Computed values

MgZnO2 (space group No. 164), uniaxially strained by -1.2% along [11-20] by GGA-PBEsol (remark: without LO-TO splitting) => highest-frequency Γ mode without LO–TO splitting 647 cm^-1
Mg6S2Se3Te (space group P3m1) by LDA => Debye temperature from elastic constants 248.6 K
TaSi2Ge3 (space group No. 156) by PET-OMat-S (machine-learned potential) => heat of formation 0.41 eV atom⁻¹
η-Cu2In by MACE-MPA-0 (machine-learned potential) => atomic volume 15.5 Å^3/atom
CaPd2P2 (space group I4/mmm) by LDA => atomic volume 15.9 Å^3/atom
MoReS2Se2 (space group P-6m2), +1.2% biaxial strain in the (0001) plane by optB88-vdW => density of states within about 0.2 eV of the Fermi energy 0.455 states/eV per atom
GaAlAs2 (space group No. 156), at a pressure of 20 GPa by PET-OMAD-S+D3(BJ) (machine-learned potential) => atomic volume 18.4 Å^3/atom
In3Ga2P3As2 (space group No. 44) by PET-OMat-S (machine-learned potential) => atomic volume 25.3 Å^3/atom
Na2Hf3Cl8 (space group R3m), on the lattice of Na2Ti3Cl8 by r²SCAN => harmonic average of the effective mass of holes over crystal directions 1.715 m_0
AlSn (space group No. 166) by PBE+D3(BJ) => heat of formation 0.18 eV atom⁻¹
MgHgI4 (space group No. 115) by vdW-DF2 => harmonic average of the effective mass of holes over crystal directions 0.937 m_0
SnSiS4 (space group No. 5) by RPBE (remark: doubtful: it includes the strain energy of another functional's geometry) => heat of formation -0.34 eV atom⁻¹